{"formula": "gaseous TiEt4", "case": "name: tetraethyltitanium", "xc": "ωB97M-V//ωB97X-D3(BJ)", "Ti 3d share of the extra electron's orbital in the relaxed anion [%]": 92, "root-mean-square radius of the extra electron's orbital in the relaxed anion [Å]": 1.2}